Within TASK on r2SCAN geometries, 3C-SiC:Tl (F-43m, 1.56% of C sites, [Tl] = 7.6×10²⁰ cm⁻³) (periodic array of neutral dopants, at the undoped r2SCAN lattice, no spin-orbit coupling) (remark: not checked against measurements) is found to have an atom-projected weight of Tl at the conduction band edge E_C of 2.2 % and a conduction band edge spin splitting (minority minus majority) of 0.008 eV.